Simulation summary

[r²SCAN+rVV10] Al-doped polar orthorhombic Hf0.5Zr0.5O2 (Pca2₁) with Al on 6.25% of cation sites and charge-compensating vacancies on 1.56% of O sites, clamped to the polar phase's (001) plane at -1% biaxial strain, in its own lowest orientation, one quasi-random Hf15Zr15Al2O63 cell: volume per cation = 32.74 Å3, mean biaxial stress (tension positive) = -4.4 GPa
[PBEsol + transition-state theory with r²SCAN vibrations] ScSi [No. 63], Sc_Si–V_Si defect complex (remark: the same calculation in r2SCAN missed its lab check on diffusion in compounds): base-10 logarithm of the a-axis defect diffusivity in cm²/s at 300 °C = -29.7
[PBEsol] Pbcn-phase HfO2 with Pb substituting 9.38% of the cations, compensated by O vacancies at 4.69% of O sites, stress-free, one quasi-random Hf29Pb3O61 cell (remark: not checked against measurements): pseudocubic lattice parameter, shortest axis = 4.969 Å, intermediate pseudocubic lattice constant = 5.199 Å, length of the longest pseudocubic cell edge = 5.628 Å
[HSE06 on r²SCAN geometries] gallium zinc oxide (amorphous, 1 Ga per 5 Zn), O atom (neighbours Zn at 1.95 Å (which has 4 O), Zn at 1.97 Å (4 O), Zn at 1.99 Å (3 O), Zn at 2.04 Å (4 O); 3.16 Å from the defect) at an O vacancy (charge +1; the missing O was bonded to 1 Ga and 2 Zn; nearest metals Zn at 1.7 Å, Zn at 1.8 Å, Ga at 2.5 Å, Zn at 2.7 Å and Zn at 2.8 Å) (remark: a learned potential made the glass; this form is never the stable one in HSE06): Ns↑ − Ns↓ in the atom's PAW sphere = 0.004 electrons, np↑ − np↓ within the atomic PAW sphere = 0.049 electrons
[ωB97M-V/SMD//B3LYP-D4 with no outer waters] aqueous conversion of [Al(HSO3)(OH)(H2O)4]⁺ (octahedral, singlet, ligand bound by 1 O, protonated at O) to [Al(SO3)(H2O)4]⁺ (octahedral, singlet, ligand bound by 2 O), balanced by liquid water; ligand, in any protonation state: sulfite (remark: not checked against measurements): standard Gibbs energy change at 25 °C = 2.8 kJ mol⁻¹
[ωB97M-V//ωB97X-D3(BJ)] the gas-phase ion-pair formation e⁻ + CF3CHF → C2HF3⁺ + F⁻ + e⁻, parent molecule: 1,2,2,2-tetrafluoroethyl radical (remark: not checked against measurements): Eth (thermochemical, 0 K) = 9.38 eV
[rev-vdW-DF2] atomic Cl adsorbed on TiN(111), with a full layer of F in the places of the next N, coverage 1.08 per nm² (remark: an idealized termination; a bond of the surface opens): shortest adsorbate–surface Cl–Ti distance = 2.47 Å
[HSE06] layer-ordered wurtzite AlN with Sc on 33.3% of cation sites, filling one basal plane after the next adjacent one, stress-free, Al32Sc16N48 cell, single domain: elastic constant C11 = 316 GPa, elastic constant C12 = 127 GPa, elastic constant C13 = 126 GPa, elastic constant C33 = 269 GPa, elastic constant C44 = 75 GPa
[ωB97M-V/SMD//B3LYP-D4] Si-C bond breaking in the Si(OH)F2-CH2SiH3 model cluster for SiC or SiCO (etch species: HF2⁻, solvent: water), 3 further explicit waters, etchant at 1 mol/L, associative path (remark: this method missed its lab check): electronic energy of the adduct (third intermediate) referenced to the infinitely separated reactants = -69.7 kJ mol⁻¹, electronic energy of the fourth transition state relative to the separated reactants (Si-C breaks and H transfer) = 44.3 kJ/mol, product complex (PC) electronic energy relative to infinitely separated reactants = -166.3 kJ mol⁻¹
[transition-state theory on ωB97M-V//r²SCAN+rVV10 with a CCSD(T) cluster correction] β-Si3N4(0001) bearing 6.0 NH2 groups and 6.0 NH groups per nm², reaction N-SiH(NMe2)2* + N2H4 → N-SiH(NMe2)(NHNH2)* + HNMe2 (co-reactant's ligand exchange; following N-H* + SiH(NMe2)3 → N-SiH(NMe2)2* + HNMe2; the grafted Si is bonded to one NH of the surface), 1.50 nm² cell (remark: r2SCAN+rVV10 missed its lab check on barriers; a higher saddle may lie on the way): base-10 logarithm of the per-site rate (s⁻¹, per free site) of barrier crossing from the gas at 1 Torr and 100 °C = -15.4, base-10 logarithm of the per-site rate (s⁻¹, per free site) of barrier crossing from the gas at 1 Torr and 200 °C = -11.9, base-10 logarithm of the per-site rate (s⁻¹, per free site) of barrier crossing from the gas at 1 Torr and 300 °C = -9.6, base-10 logarithm of the per-site rate (s⁻¹, per free site) of barrier crossing from the gas at 1 Torr and 400 °C = -8.0, base-10 logarithm of the rate constant (s⁻¹) at 100 °C, with the adsorbed state as the initial state = -10.5, base-10 logarithm of the rate constant (s⁻¹) at 200 °C, with the adsorbed state as the initial state = -5.7
[rev-vdW-DF2] vacancy of N in free-standing monolayer h-BN (remark: such values missed their lab check): donor level (+1/0) above Ev = 1.83 eV, vacuum-aligned ε(+1/0) = -4.14 eV, acceptor level (0/−1) above Ev = 3.78 eV, vacuum-aligned ε(0/-1) = -2.20 eV
[PBE0-D3(BJ)//ωB97X-D3(BJ)] gaseous SiMe2Ph, name: dimethyl(phenyl)silicon (remark: not checked against measurements): IE_v = 6.84 eV, adiabatic ionization potential = 5.92 eV, electron affinity at the fixed neutral geometry = 0.58 eV, adiabatic electron affinity Eea = 1.02 eV, vertical detachment energy of the anion = 1.55 eV
[HSE06-D3(BJ)//r²SCAN+rVV10] amorphous SiO2 with 4.1 OH/nm², reaction O-[C4H12NSi]* + Hf(NEtMe)4 → O-Hf(NEtMe)3* + [C4H12NSi]NEtMe (Hf(NEtMe)4 = tetrakis(ethylmethylamido)hafnium) at a full inhibitor layer of bis(dimethylamino)dimethylsilane (bound by SiMe2(NMe2)2 + H* → SiC4H12N* + C2H7N; 2.1 per nm²), 1.45 nm² cell (remark: not checked against measurements; one patch of a glass that a learned potential made; the slab has a lower form): energy of the adsorbed products relative to the separated reactants = 0.35 eV
[optB88-vdW//rev-vdW-DF2] the reaction C2H6* → 2 CH3* on Si-terminated IrSi(011) (axes b < a < c) (remark: not checked against measurements): energy change of the surface reaction, each species adsorbed on its own = -0.89 eV
[optB88-vdW//rev-vdW-DF2] surface reaction C5H5* → cyclo[CCHCHCHCH]* + H* over Rh(211) (remark: the same calculation in rev-vdW-DF2 missed its lab check): activation energy from the adsorbed reactant = 0.91 eV
[HSE06 on r²SCAN geometries] indium zinc oxide (amorphous, 1 In per 3 Zn), O atom (bonded to 2 In and 2 Zn; 2.99 Å from the defect) at an O vacancy holding two H (charge +2; as one H on metal and a hydroxyl; the missing O was bonded to 2 In and 2 Zn; nearest metals Zn at 1.8 Å, Zn at 2.3 Å, In at 2.5 Å, In at 2.6 Å and Zn at 2.8 Å) (remark: such values missed their lab check; a learned potential made the glass): ¹⁷O C_Q = -3.06 MHz